DFT results

Formula	Symmetry	System	Functional	ΔE_sub [eV]
Zr2Sn2S3Se5	P1	Br substituting for Se (site 4 of 5), 1 in 10	PBE+D3(BJ)	-0.5